Calculated properties

SmCoSi (P4/nmm) by r2SCAN (remark: The state that began with all its spins parallel has moments of quite other sizes, and lies 13 meV per spin above this order in r2SCAN, which is far less than in the model. So its spins don't follow the model, and none of these values can be relied on) => Curie–Weiss temperature excluding 4f moments -129 K
TmCoSn (Pnma) by r2SCAN => Curie–Weiss temperature excluding 4f moments -100 K
monoclinic C3 Cr2 Sm2 (C2/m) by r2SCAN (remark: With all its spins parallel, the crystal lies 12 meV per spin above this order in r2SCAN, which is far more than in the model. So its spins don't follow the model, and none of these values can be relied on) => Curie–Weiss temperature excluding 4f moments 363 K
cubic Er1 O6 Re1 Sr2 (Fm-3m) by r2SCAN => Curie–Weiss temperature excluding 4f moments 187 K
monoclinic Ba4 Er1 O12 Ru3 (Cm) by r2SCAN => Curie–Weiss temperature excluding 4f moments -349 K
orthorhombic C2 Dy1 Fe1 (Amm2) by r2SCAN (remark: With all its spins parallel, the crystal lies 20 meV per spin above this order in r2SCAN, which is far more than in the model. So its spins don't follow the model, and none of these values can be relied on) => Curie–Weiss temperature excluding 4f moments 226 K
Sm3NiAlS7 (P63) by r2SCAN => Curie–Weiss temperature excluding 4f moments -99 K